DFT results

With PET-OMat-S (machine-learned potential), we obtain for Ba2SrMn2O8 [R-3m] (remark: doubtful: the cell and its end members may not have kept one structure) an enthalpy of mixing ΔH_mix from the R-3m end members Ba3Mn2O8 and Sr3Mn2O8 of 11.19 meV/atom.
Calculations on Si5C2Ge3 [Cm] with PET-OMat-S (machine-learned potential) yield a V/N of 16.3 A^3/atom.